Calculated properties

Formula, Space group, System, Functional, Result
YCo4Si2, P42/mnm, "double counting: fixed, bands: r2scan, kelvin: 600", r2SCAN+DMFT at 600 K with a fixed double counting, "magnetic ions' share of the states at the poorer edge of the gap by DMFT, taken as 0 if there is no gap or a wide band sets it 0.00 %"
CsEu2F7, Fd-3m, -, HSE06, theoretical band gap 5.15 eV
Mg5O3Se2, P-42m, -, r2SCAN+rVV10, net moment 0.00 μB per atom
GaAlTiO5, P2/c, spin-restricted, r2SCAN+U, energy of formation -2.91 eV per atom